DFT results

orthorhombic gallium telluride in Fmm2, orthorhombic / r2SCAN+D3(BJ) / density ρ 5.328 g/cc / avg. NN distance r_NN 2.544 Å / cell parameter a 4.081 Å / unit-cell parameter b 17.17 Å / c lattice constant 7.022 Å / ⟨d_NN⟩ (Ga site, 4-fold coordination) 2.604 Å [expt.: GaTe (monoclinic, C2/m): density = 5.44 g/cm³]
tetragonal BCo2GeLu in I4mm, tetragonal / r2SCAN meta-GGA / density ρ 9.788 g/cc / avg. NN distance r_NN 2.251 Å / cell parameter a 3.686 Å / c lattice constant 9.395 Å / ⟨d_NN⟩ (Lu site, 12-fold coordination) 2.845 Å
cubic InSbSn in F-43m, cubic / r2SCAN meta-GGA / density ρ 6.374 g/cc / avg. NN distance r_NN 3.109 Å / cell parameter a 7.181 Å / ⟨d_NN⟩ (In site, 8-fold coordination) 3.109 Å
trigonal ORb6Te2 in P-3m1, trigonal / r2SCAN meta-GGA / density ρ 3.873 g/cc / avg. NN distance r_NN 2.957 Å / cell parameter a 7.880 Å / c lattice constant 6.251 Å / mean nearest-neighbour distance of Rb 2.728 Å
cubic AgAuNi2 in Fm-3m, cubic / r2SCAN meta-GGA / density ρ 12.67 g/cc / avg. NN distance r_NN 2.619 Å / cell parameter a 6.049 Å / ⟨d_NN⟩ (Ag site, 8-fold coordination) 2.619 Å
monoclinic Lu5O4Y3 in C2, monoclinic / r2SCAN meta-GGA / density ρ 8.812 g/cc / avg. NN distance r_NN 2.322 Å / cell parameter a 6.611 Å / unit-cell parameter b 10.41 Å / c lattice constant 6.606 Å / conventional-cell β 91.29 °
hexagonal AsSi2Ti6 in P-62m, hexagonal / r2SCAN meta-GGA / density ρ 4.902 g/cc / avg. NN distance r_NN 2.586 Å / cell parameter a 6.850 Å / c lattice constant 3.487 Å / ⟨d_NN⟩ (Si site, 9-fold coordination) 2.663 Å
La3SnN in Imm2 / DFT (PBEsol) / density ρ 6.666 g/cc / avg. NN distance r_NN 2.574 Å / cell parameter a 4.514 Å / unit-cell parameter b 5.045 Å / c lattice constant 12.02 Å / ⟨d_NN⟩ (N site, 5-fold coordination) 2.445 Å